DFT results

PBEsol on HSE06 geometries predicts that Cu on Si's site in 3C-SiC (F-43m) (3C polytype, charge 0, spin 3/2, about Td symmetry, nucleus: C with 4 Si at 1.88 to 1.89 Å, 4.76 Å from the atom with the most spin, mean of 12 alike) has an isotropic ¹³C hyperfine coupling constant of 3.64 MHz, a b(¹³C) (where A∥ = a + 2b) of 1.42 MHz and a net spin within the atom's Voronoi cell of 0.038 electrons.